First-principles data

We ran r²SCAN on tetragonal scandium iron gallium carbide ScFe2Ga2C in P4/mmm and found that its EFG tensor eigenvalue Vzz for Sc is -0.73 ×10²¹ V/m², its ηQ(Sc) is 0.43, its Sc NQCC (absolute value) is 3.89 MHz, its highest ν_NQR(Sc) is 0.818 MHz, its EFG tensor eigenvalue Vzz for Fe is 3.72 ×10²¹ V/m² and its ηQ(Fe) is 0.87.
When tetragonal Ru-Rh-Pt compound Ru2RhPt in P4mm is calculated with r²SCAN, the mean interband ε″ (800–2500 nm) is 91.